First-principles data

Sc7NCl12 (R-3), (10-10) surface by DFT (r2SCAN) → γ_surf 0.20 J m⁻²